Calculated properties

SiO2 (space group I41/amd), B substituting for Si, 1 in 10 / PBE+D3 (remark: doubtful: it includes the strain energy of another functional's geometry) / substitution energy: 5.26 eV